First-principles data

According to DFT-r2SCAN, In2LaSr (space group Pmmm, orthorhombic) has an absorption of a small sphere in water (400 to 700 nm) of 23 μm²/μm³ and an absorption of a small sphere in water (700 to 1350 nm) of 5.6 μm²/μm³.
At the DFT-r2SCAN level, RhPdTe (space group Pnma, orthorhombic) shows an absorption of a small sphere in water (400 to 700 nm) of 19 μm²/μm³ and an absorption of a small sphere in water (700 to 1350 nm) of 5.6 μm²/μm³.
According to DFT-r2SCAN, ordered Ba0.5Ca0.5Rh2 (space group F-43m, cubic) has an absorption of a small sphere in water (400 to 700 nm) of 21 μm²/μm³ and an absorption of a small sphere in water (700 to 1350 nm) of 4.0 μm²/μm³.
According to DFT-r2SCAN, Rh12Hf4P (space group Im-3m, cubic) has an absorption of a small sphere in water (400 to 700 nm) of 8.6 μm²/μm³ and an absorption of a small sphere in water (700 to 1350 nm) of 5.7 μm²/μm³.
At the DFT-r2SCAN level, ordered ZrGe0.75Si0.25 (space group Pm, monoclinic) shows an absorption of a small sphere in water (400 to 700 nm) of 14 μm²/μm³ and an absorption of a small sphere in water (700 to 1350 nm) of 5.2 μm²/μm³.
At the DFT-r2SCAN level, GaRh3La2 (space group R-3m, rhombohedral) shows an absorption of a small sphere in water (400 to 700 nm) of 12 μm²/μm³ and an absorption of a small sphere in water (700 to 1350 nm) of 4.3 μm²/μm³.
According to DFT-r2SCAN, SnAu (space group I4/mmm, tetragonal) has an absorption of a small sphere in water (400 to 700 nm) of 7.1 μm²/μm³ and an absorption of a small sphere in water (700 to 1350 nm) of 1.7 μm²/μm³.
According to DFT-r2SCAN, Pd2YSi2 (space group I4/mmm, tetragonal) has an absorption of a small sphere in water (400 to 700 nm) of 27 μm²/μm³ and an absorption of a small sphere in water (700 to 1350 nm) of 5.9 μm²/μm³.
At the DFT-r2SCAN level, La3Mg3IrAu2 (space group P-62m) shows an absorption of a small sphere in water (400 to 700 nm) of 23 μm²/μm³ and an absorption of a small sphere in water (700 to 1350 nm) of 6.3 μm²/μm³.
At the DFT-r2SCAN level, Ir3LaP (space group I4mm, tetragonal) shows an absorption of a small sphere in water (400 to 700 nm) of 13 μm²/μm³ and an absorption of a small sphere in water (700 to 1350 nm) of 3.5 μm²/μm³.
According to r²SCAN+rVV10, Cu2Sr3Sb4 (space group C2/m, monoclinic) has an absorption of a small sphere in water (400 to 700 nm) of 16 μm²/μm³ and an absorption of a small sphere in water (700 to 1350 nm) of 4.3 μm²/μm³.
At the DFT-r2SCAN level, In4ZnIr2 (space group R-3m, rhombohedral) shows an absorption of a small sphere in water (400 to 700 nm) of 20 μm²/μm³ and an absorption of a small sphere in water (700 to 1350 nm) of 6.0 μm²/μm³.
According to DFT-r2SCAN, Ti3Mg (space group P-6m2, hexagonal) has an absorption of a small sphere in water (400 to 700 nm) of 15 μm²/μm³ and an absorption of a small sphere in water (700 to 1350 nm) of 4.3 μm²/μm³.
According to DFT-r2SCAN, Al3RhCo2 (space group P4/mmm, tetragonal) has an absorption of a small sphere in water (400 to 700 nm) of 19 μm²/μm³ and an absorption of a small sphere in water (700 to 1350 nm) of 6.9 μm²/μm³.
According to r²SCAN+rVV10, PtLa2Te (space group P63/mmc, hexagonal) has an absorption of a small sphere in water (400 to 700 nm) of 11 μm²/μm³ and an absorption of a small sphere in water (700 to 1350 nm) of 11 μm²/μm³.
According to DFT-r2SCAN, SrMgCu2Ga2 (space group P-3m1) has an absorption of a small sphere in water (400 to 700 nm) of 19 μm²/μm³ and an absorption of a small sphere in water (700 to 1350 nm) of 3.3 μm²/μm³.
At the DFT-r2SCAN level, CaZr4Pd5 (space group P4/mmm) shows an absorption of a small sphere in water (400 to 700 nm) of 27 μm²/μm³ and an absorption of a small sphere in water (700 to 1350 nm) of 5.3 μm²/μm³.
At the DFT-r2SCAN level, Ga3CuBa (space group Cmcm, orthorhombic) shows an absorption of a small sphere in water (400 to 700 nm) of 18 μm²/μm³ and an absorption of a small sphere in water (700 to 1350 nm) of 5.5 μm²/μm³.
According to DFT-r2SCAN, In3AuRh2Mg3 (space group P-62m, hexagonal) has an absorption of a small sphere in water (400 to 700 nm) of 17 μm²/μm³ and an absorption of a small sphere in water (700 to 1350 nm) of 5.5 μm²/μm³.
At the DFT-r2SCAN level, Au5Pd6Mg (space group Immm, orthorhombic) shows an absorption of a small sphere in water (400 to 700 nm) of 19 μm²/μm³ and an absorption of a small sphere in water (700 to 1350 nm) of 5.4 μm²/μm³.
At the DFT-r2SCAN level, Sn5RhLa (space group P4/mmm, tetragonal) shows an absorption of a small sphere in water (400 to 700 nm) of 12 μm²/μm³ and an absorption of a small sphere in water (700 to 1350 nm) of 3.5 μm²/μm³.
According to DFT-r2SCAN, InPd2Mg2 (space group Immm, orthorhombic) has an absorption of a small sphere in water (400 to 700 nm) of 23 μm²/μm³ and an absorption of a small sphere in water (700 to 1350 nm) of 5.2 μm²/μm³.
According to DFT-r2SCAN, InPd4Sc2Y (space group R-3m, rhombohedral) has an absorption of a small sphere in water (400 to 700 nm) of 26 μm²/μm³ and an absorption of a small sphere in water (700 to 1350 nm) of 6.9 μm²/μm³.
At the DFT-r2SCAN level, Pt7GaGe2 (space group I4/mmm) shows an absorption of a small sphere in water (400 to 700 nm) of 13 μm²/μm³ and an absorption of a small sphere in water (700 to 1350 nm) of 4.3 μm²/μm³.
At the DFT-r2SCAN level, RhLaGeSi (space group P21/m, monoclinic) shows an absorption of a small sphere in water (400 to 700 nm) of 14 μm²/μm³ and an absorption of a small sphere in water (700 to 1350 nm) of 5.9 μm²/μm³.
According to DFT-r2SCAN, Zn12CoMg (space group C2/m, monoclinic) has an absorption of a small sphere in water (400 to 700 nm) of 7.4 μm²/μm³ and an absorption of a small sphere in water (700 to 1350 nm) of 3.4 μm²/μm³.
According to DFT-r2SCAN, Pd3Zr2Sc (space group P4/mmm, tetragonal) has an absorption of a small sphere in water (400 to 700 nm) of 30 μm²/μm³ and an absorption of a small sphere in water (700 to 1350 nm) of 4.4 μm²/μm³.
According to DFT-r2SCAN, In3RuY2 (space group P63/mmc, hexagonal) has an absorption of a small sphere in water (400 to 700 nm) of 14 μm²/μm³ and an absorption of a small sphere in water (700 to 1350 nm) of 4.7 μm²/μm³.
At the DFT-r2SCAN level, Sn4IrMg (space group I4/mcm, tetragonal) shows an absorption of a small sphere in water (400 to 700 nm) of 11 μm²/μm³ and an absorption of a small sphere in water (700 to 1350 nm) of 3.3 μm²/μm³.
At the DFT-r2SCAN level, Ga3Pd2La2 (space group C2/m, monoclinic) shows an absorption of a small sphere in water (400 to 700 nm) of 19 μm²/μm³ and an absorption of a small sphere in water (700 to 1350 nm) of 4.6 μm²/μm³.
At the DFT-r2SCAN level, CdTb2Ge2 (space group P4/mbm, tetragonal) shows an absorption of a small sphere in water (400 to 700 nm) of 11 μm²/μm³ and an absorption of a small sphere in water (700 to 1350 nm) of 4.9 μm²/μm³.
According to DFT-r2SCAN, Mg4Ba3Si4 (space group Immm, orthorhombic) has an absorption of a small sphere in water (400 to 700 nm) of 9.4 μm²/μm³ and an absorption of a small sphere in water (700 to 1350 nm) of 1.8 μm²/μm³.